DFT results

HCOOH adsorbed at the hydroxylated (111) facet of bixbyite-structured Y$_{2}$O$_{3}$ bearing 3.1 bridging OH groups per nm² (coverage 0.52 per nm², reacted: split into CHO2 (on Y) and H (on O), 1 O-H bond opened) was studied in ωB97M-V//r²SCAN+rVV10 (remark: not checked against measurements; other products may be lower), where its reactive adsorption energy from the gas (negative if exothermic) equals -2.83 eV.

Within ωB97M-V//r²SCAN+rVV10, AlMe2(OiPr) adsorbed on bare α-Al2O3(0001) (coverage 0.73 per nm², reacted: split into AlC4H10O (on Al and O) and CH3 (on Al), 1 Al-C bond opened) (remark: not checked against measurements; counts from the monomer, though the vapour can be largely dimers; other products may be lower) is found to have a reactive adsorption energy from the gas (negative if exothermic) of -5.12 eV.

BMe3 adsorbed on bare Si(100), with buckled dimers (p(2×2)) (coverage 0.85 per nm², reacted: split into BC2H6 (on Si) and CH3 (on Si), 1 B-C bond opened) was studied in r²SCAN+rVV10 (remark: this method missed its lab check; other products may be lower), where its reactive adsorption energy from the gas (negative if exothermic) equals -2.15 eV.

Within vdW-DF2, InMe3 adsorbed on bare θ-TaN(0001), ending in Ta (coverage 1.12 per nm², reacted: split into InCH3 (on Ta), CH2 (on Ta), H (on Ta) and CH3 (on Ta), 2 In-C and 1 C-H bonds opened) (remark: the same calculation in r2SCAN+rVV10 missed its lab check; the surface is metastable, as it has a lower form; other products may be lower) is found to have a reactive adsorption energy from the gas (negative if exothermic) of -5.34 eV.

trimethylaluminum (TMA) adsorbed on clean Mo(110) (coverage 0.89 per nm², reacted: split into AlC2H6 (on Mo) and CH3 (on Mo), 1 Al-C bond opened) was studied in vdW-DF2 (remark: the same calculation in r2SCAN+rVV10 missed its lab check; counts from the monomer, though the vapour can be largely dimers; other products may be lower), where its reactive adsorption energy from the gas (negative if exothermic) equals -1.13 eV.

Within ωB97M-V//r²SCAN+rVV10, CF2 adsorbed on bare amorphous InGaZnO4 (coverage 0.86 per nm², reacted: split into CF (on Ga and O) and F (on Ga and Zn), 1 C-F bond opened) (remark: not checked against measurements; one small patch, and a learned potential made the glass; other products may be lower) is found to have a reactive adsorption energy from the gas (negative if exothermic) of -3.73 eV.

Within vdW-DF2, H2O2 adsorbed on bare NiSi(010), in the setting Pnma, whose b is the shortest axis (coverage 0.89 per nm², reacted: split into 2 × OH (on Si), 1 O-O bond opened) (remark: not checked against measurements; the thin slab distorts; the surface is metastable, as it has a lower form; other products may be lower) is found to have a reactive adsorption energy from the gas (negative if exothermic) of -5.89 eV.

HCOOH on the rutile SnO$_{2}$ (110) surface, bare (coverage 0.78 per nm², reacted: split into CHO2 (on Sn) and H (on O), 1 O-H bond opened) was studied in ωB97M-V//r²SCAN+rVV10 (remark: depends on the slab's thickness; other products may be lower), where its reactive adsorption energy from the gas (negative if exothermic) equals -3.19 eV.

GaMe3 adsorbed on fluorinated wurtzite ZnO(10-10), with 11.9 F per nm² (coverage 0.75 per nm², reacted: split into GaC2H6 (on F and O) and CH3 (on Zn), 1 Ga-C bond opened) was studied in ωB97M-V//r²SCAN+rVV10 (remark: not checked against measurements; the surface is metastable, as it has a lower form; other products may be lower), where its reactive adsorption energy from the gas (negative if exothermic) equals -1.48 eV.

SiCl$_{4}$ on clean RuAl(110) (coverage 1.00 per nm², reacted: split into SiCl2 (on Ru) and 2 × Cl (on Al and Ru), 2 Si-Cl bonds opened) was studied in rev-vdW-DF2 (remark: the same calculation in r2SCAN+rVV10 missed its lab check; other products may be lower), where its reactive adsorption energy from the gas (negative if exothermic) equals -3.05 eV.

ZnEt2 adsorbed on bare Si0.5Ge0.5(100), with buckled dimers (p(2×2)) (coverage 0.82 per nm², reacted: split into ZnC2H5 (on Ge) and C2H5 (on Si), 1 Zn-C bond opened) was studied in RPBE-D3//r²SCAN+rVV10 (remark: the same calculation in r2SCAN+rVV10 missed its lab check; one random arrangement of the alloy; other products may be lower), where its reactive adsorption energy from the gas (negative if exothermic) equals -2.27 eV.

O$_{3}$ on clean CoSi$_{2}$(111) with a Si-Co-Si trilayer termination (coverage 0.91 per nm², reacted: split into 2 × O (on Si) and O (on Co and Si), 2 O-O bonds opened) was studied in rev-vdW-DF2 (remark: not checked against measurements; other products may be lower), where its reactive adsorption energy from the gas (negative if exothermic) equals -10.96 eV.

Within HSE06-D3//r²SCAN+rVV10, Ta(NMe2)5 adsorbed on hydroxylated monoclinic ZrO2(-111), with 4.5 bridging OH per nm² (coverage 0.75 per nm², reacted: TaC10H31N5 (with H from the surface, on O)) (remark: not checked against measurements; other products may be lower) is found to have a reactive adsorption energy from the gas (negative if exothermic) of -2.25 eV.

Within HSE06-D3//r²SCAN+rVV10, AlMe2Cl adsorbed on dried amorphous SiO2, with strained, exposed Si and 1.4 free OH per nm² (coverage 0.69 per nm², reacted: split into AlCH3Cl (on O) and CH3 (on Si), 1 Al-C bond opened) (remark: the same calculation in r2SCAN+rVV10 missed its lab check; one small patch, and a learned potential made the glass; counts from the monomer, though the vapour can be largely dimers; the surface is metastable, as it has a lower form; other products may be lower) is found to have a reactive adsorption energy from the gas (negative if exothermic) of -3.81 eV.

Within ωB97M-V//r²SCAN+rVV10, HfCp2Me2 adsorbed on β-Si3N4(0001) with 6.0 F and 6.0 NH per nm² (coverage 0.67 per nm², reacted: split into HfC11H13F (with F from the surface, unbound) and CH3 (on Si), 1 Hf-C bond opened) (remark: not checked against measurements; other products may be lower) is found to have a reactive adsorption energy from the gas (negative if exothermic) of -1.57 eV.

Within r²SCAN+rVV10, InMe3 adsorbed on Ir(111), with a quarter layer of O in fcc hollows (2×2) (coverage 0.98 per nm², reacted: split into InCH3 (on Ir) and 2 × CH3 (on Ir), 2 In-C bonds opened) (remark: not checked against measurements; other products may be lower) is found to have a reactive adsorption energy from the gas (negative if exothermic) of -3.85 eV.

OH on the bare titanium (0001) surface (coverage 0.84 per nm², reacted: split into O (on Ti) and H (on Ti), 1 O-H bond opened) was studied in RPBE (remark: the same calculation in r2SCAN+rVV10 missed its lab check; the slab's magnetism is unchecked; other products may be lower), where its reactive adsorption energy from the gas (negative if exothermic) equals -6.59 eV.

SiBr$_{4}$ on O-precovered Ru(0001) (quarter monolayer, hcp hollows, 2×2 periodicity) (coverage 0.99 per nm², reacted: split into SiBr2 (on O and Ru) and 2 × Br (on Ru), 2 Br-Si bonds opened) was studied in r²SCAN+rVV10 (remark: not checked against measurements; other products may be lower), where its reactive adsorption energy from the gas (negative if exothermic) equals -4.04 eV.

Within rev-vdW-DF2, HF on clean TiN(100) (coverage 0.86 per nm², reacted: split into F (on Ti) and H (on Ti), 1 F-H bond opened) (remark: the same calculation in r2SCAN+rVV10 missed its lab check) is found to have a reactive adsorption energy from the gas (negative if exothermic) of -1.33 eV.

Within r²SCAN+rVV10, SiCl$_{2}$ on the bare tungsten (110) surface (coverage 0.88 per nm², reacted: split into SiCl (on W) and Cl (on W), 1 Si-Cl bond opened) (remark: this method missed its lab check; other products may be lower) is found to have a reactive adsorption energy from the gas (negative if exothermic) of -4.93 eV.

Within r²SCAN+rVV10, SiMe3Cl adsorbed on bare hexagonal La2O3(0001) (coverage 0.83 per nm², reacted: split into SiC3H9 (on O) and Cl (on La), 1 Si-Cl bond opened) (remark: not checked against measurements; other products may be lower) is found to have a reactive adsorption energy from the gas (negative if exothermic) of -2.32 eV.

Within vdW-DF2, As(OEt)3 adsorbed on bare Cu(111) (coverage 0.67 per nm², reacted: split into C4H10AsO2 (on Cu) and C2H5O (on Cu), 1 As-O bond opened) (remark: the same calculation in r2SCAN+rVV10 missed its lab check; other products may be lower) is found to have a reactive adsorption energy from the gas (negative if exothermic) of -0.85 eV.

Within RPBE, HF on clean TiC(100) (coverage 0.82 per nm², reacted: split into F (on Ti) and H (on C), 1 F-H bond opened) (remark: the same calculation in r2SCAN+rVV10 missed its lab check; other products may be lower) is found to have a reactive adsorption energy from the gas (negative if exothermic) of -1.23 eV.

Within rev-vdW-DF2//r²SCAN+rVV10, O$_{2}$ on Ge(100)-(2×1) bearing an OH–H pair on every dimer in the same-side (non-alternating) arrangement along the row (coverage 0.78 per nm², reacted: 2 of its O on 1 Ge, inserted into a surface bond, and in the surface 1 Ge-Ge bond opened) (remark: not checked against measurements; other products may be lower) is found to have a reactive adsorption energy from the gas (negative if exothermic) of -1.59 eV.

AlMe2Cl adsorbed on AlN(0001), with three F for every four top Al atoms (coverage 1.00 per nm², reacted: split into AlC2H6 (on Al and F) and Cl (on Al), 1 Al-Cl bond opened) was studied in ωB97M-V//r²SCAN+rVV10 (remark: not checked against measurements; the slab has an unscreened polarization field; counts from the monomer, though the vapour can be largely dimers; other products may be lower), where its reactive adsorption energy from the gas (negative if exothermic) equals -3.77 eV.

HCl adsorbed on bare GaN(10-10) (coverage 1.01 per nm², reacted: split into Cl (on Ga) and H (on N), 1 Cl-H bond opened) was studied in RPBE-D3//r²SCAN+rVV10 (remark: not checked against measurements), where its reactive adsorption energy from the gas (negative if exothermic) equals -2.88 eV.

SiCl4 adsorbed on bare Pd(111) (coverage 0.95 per nm², reacted: split into SiCl3 (on Pd) and Cl (on Pd), 1 Si-Cl bond opened) was studied in rev-vdW-DF2 (remark: the same calculation in r2SCAN+rVV10 missed its lab check; other products may be lower), where its reactive adsorption energy from the gas (negative if exothermic) equals -1.95 eV.

H$_{2}$S on the pristine bixbyite In$_{2}$O$_{3}$ (111) surface (coverage 0.56 per nm², reacted: split into SH (on In) and H (on O), 1 S-H bond opened) was studied in rev-vdW-DF2//r²SCAN+rVV10 (remark: not checked against measurements; other products may be lower), where its reactive adsorption energy from the gas (negative if exothermic) equals -2.04 eV.

Within rev-vdW-DF2//r²SCAN+rVV10, SiH$_{2}$Cl$_{2}$ on clean GaAs(110) (coverage 0.74 per nm², reacted: split into SiH2Cl (on As) and Cl (on Ga), 1 Si-Cl bond opened) (remark: the same calculation in r2SCAN+rVV10 missed its lab check; other products may be lower) is found to have a reactive adsorption energy from the gas (negative if exothermic) of -0.95 eV.

Within r²SCAN+rVV10, ZnEt2 adsorbed on bare α-MoO3(010) (coverage 0.77 per nm², reacted: split into Zn (on O) and C4H10 (unbound), 2 Zn-C bonds opened and 1 C-C bond formed) (remark: not checked against measurements; electrons probably enter the slab's conduction band, so it's sensitive to the cell and method; other products may be lower) is found to have a reactive adsorption energy from the gas (negative if exothermic) of -2.28 eV.